DFT results

According to EAM (force field), monoclinic W6Ag (C2/m) (remark: without LO-TO splitting) has a top zone-centre optical mode of 224 cm^-1.
According to MACE-MPA-0 (machine-learned potential), orthorhombic ordered GaP0.6As0.4 (Imm2) (remark: without LO-TO splitting) has a top zone-centre optical mode of 355 cm^-1.